Calculated properties

## 3C-SiC [F-43m], Ga on Si's site, 3C polytype, charge 0, spin 1/2, about C3v symmetry, nucleus: Si with 4 C at 1.86 to 1.90 Å, 1.86 Å from the atom with the most spin, mean of 3 alike
DD-PBE0 on HSE06 geometries results
remark: the isotropic part lacks core polarization
²⁹Si isotropic hf coupling (A_xx + A_yy + A_zz)/3: 17.7 MHz
²⁹Si anisotropic HFCC A_aniso (A∥ = A_iso + 2A_aniso): -0.75 MHz

## Si, zinc–nickel defect pair (Zn_Si–Ni_i), charge -1, spin 1/2, about Cs symmetry, nucleus: Si with 1 Ni at 2.30 Å and 4 Si at 2.35 to 2.45 Å, 2.3 Å from the atom with the most spin
r²SCAN on HSE06 geometries results
remark: the isotropic part lacks core polarization
²⁹Si isotropic hf coupling (A_xx + A_yy + A_zz)/3: -14.7 MHz
²⁹Si anisotropic HFCC A_aniso (A∥ = A_iso + 2A_aniso): -8.75 MHz